Simulation summary

tetragonal SrYGa2 in P4/mmm / r2SCAN / modulus of rigidity 26.5 GPa / Young's modulus E 66.9 GPa / Poisson's ratio 0.26 / D_calc 5.09 g cm⁻³ / bulk modulus B 47.1 GPa / A_U 1.5
trigonal Zr4CSb2P in P-3m1 / r2SCAN / position of the reflectivity dip 650 nm / reflectivity at the dip wavelength 48 %